Calculations on Mn3Ni4Al (P4/mmm) with DFT-r2SCAN yield a formation enthalpy of -0.38 eV/atom.

Calculations on Mo2WB2 (Cmmm, No. 65) with DFT-r2SCAN yield a modulus of rigidity (G) of 192.5 GPa and a Young's modulus of 482 GPa.

With PBEsol+U+V (U and V by linear response), we obtain for Ga3MoO6 (R-3) (element: Mo) a highest PBEsol+U+V on-site magnetic moment of 1.66 μ_B.

Calculations on FeAg2Cl4 (I-42m, No. 121) with r²SCAN+U yield a formation enthalpy of -0.82 eV/atom.

Calculations on Na2MnCl4 (Pbam) with r²SCAN+rVV10 yield a theoretical bandgap energy of 3.59 eV.

With r²SCAN+rVV10, we obtain for Ag2LiKS2 (P2_1/m, No. 11) a density of 4.18 g/cm³ and a cohesive energy of 3.25 eV/atom.

With DFT-r2SCAN, we obtain for Au2Cs2Sb (P-3m1, No. 164) a formation enthalpy of -0.51 eV/atom.

With DFT-r2SCAN, we obtain for MnVTa (Imma, No. 74) an E_compound − E_competing phases of 5 meV per atom and a total DOS at the Fermi energy of 0.51 per eV per atom.

Calculations on Cr2La2O3S2 (I4/mmm, No. 139) with DFT-r2SCAN yield a site magnetic moment (max.) of 2.91 μ_B, a J_s of 0.00 T, a magnitude of the spin polarisation of the Fermi-level density of states of 0.0 % and an energy of the lowest non-ferromagnetic order relative to the ferromagnetic state of -210 meV per magnetic atom.

Calculations on NaSbSe2 (Cc, No. 9) with DD-r²SCANH with spin-orbit coupling yield a theoretical bandgap energy of 1.51 eV. Experiment gives NaSbSe2 (Fm-3m) a band gap of 1.3 eV (298 K, approximate).

Calculations on Be3MgSiC3 (P2_1/m, No. 11) with DFT-HSE06 yield a theoretical smallest direct gap of 2.77 eV.

Calculations on BaFeBO4 (P63) with r²SCAN+U+rVV10 yield an average volume per atom of 13.2 A^3/atom.

With DFT-r2SCAN, we obtain for Ni2NbLiAs2 (R3m, No. 160) an average volume per atom of 14.9 A^3/atom.

With HSE06+D3, we obtain for yttrium triiodide (R-3, No. 148) a formation enthalpy of -1.61 eV/atom. Experimentally, it has a formation enthalpy of -147.4 kcal/mol (298 K).

With DFT-r2SCAN, we obtain for metaboric acid (R3, No. 146) a formation enthalpy of -1.96 eV/atom. Measurements on HBO2 (phase not stated) find a formation enthalpy of -794.25 kJ/mol (298.15 K).

With DFT-r2SCAN, we obtain for RbNaGa2H4 (P21/m) a formation enthalpy of -0.25 eV/atom.